DFT results

We ran GGA-PBEsol on SrCd2Hg6 (Immm) (remark: without LO-TO splitting) and found that its top zone-centre optical mode is 119 1/cm.
We ran GGA-PBEsol on AlAg2BaTe4 (I-42m, #121) and found that its electronic density of states near the Fermi level (within about 0.2 eV) is 0.365 states/eV per atom.
We ran HSE06 hybrid DFT on SnMoTiS6 (R3, #146) and found that its theoretical direct band gap is 0.614 eV.
We ran MACE-MPA-0 (machine-learned potential) on PbZnO3 (R-3, #148) and found that its average volume per atom is 12.8 Å³/atom.
We ran GGA-PBEsol on ScTlF6 (R-3, #148) and found that its average volume per atom is 16.0 Å³/atom.
We ran GGA-PBEsol on CrRuLaSi2 (I-4m2, #119) and found that its B0 is 126 GPa.
When HfSnBr6 (C2/m, #12) is calculated with rev-vdW-DF2 (remark: doubtful: two programs disagree under rev-vdW-DF2), the average volume per atom is 32.7 Å³/atom.
When Zn2ZrSb (I-4m2, #119) is calculated with GGA-PBEsol, the electronic density of states near the Fermi level (within about 0.2 eV) is 0.361 states/eV per atom, the average vF is 5.346 10⁵ m/s, the G_VRH is 66.40 GPa, the aggregate Young's modulus Y (VRH) is 164.4 GPa, the C11 is 161.1 GPa and the C12 is 96.50 GPa.
When InHgCuTe3 (Cm, #8) is calculated with r2SCAN meta-GGA, the length of lattice vector a is 14.89 angstrom, the lattice parameter b is 4.483 angstrom, the lattice constant c is 6.354 angstrom, the theoretical density is 6.595 g/cm^3, the average nearest-neighbor distance is 2.658 angstrom and the conventional-cell β is 115.3 degrees.
When TlTaF8 (Amm2) is calculated with HSE06 hybrid DFT, the strong-absorption onset (α = 10 μm⁻¹) is 5.648 eV, the reflectivity at 589 nm is 5.112 %, the real part of the complex refractive index at 589 nm is 1.584 and the Im(ñ) at 589 nm is 0.000.
We ran r2SCAN meta-GGA on Hf3ZrPd4Ge4 (Pm) and found that its length of lattice vector a is 6.665 angstrom, its lattice parameter b is 3.939 angstrom, its lattice constant c is 7.704 angstrom, its theoretical density is 11.03 g/cm^3, its average nearest-neighbor distance is 2.607 angstrom and its conventional-cell β is 90.04 degrees.
When Sr2NiSO6 (I4/m) is calculated with SevenNet-0+D3(BJ) (machine-learned potential) (remark: doubtful), the average volume per atom is 10.9 Å³/atom.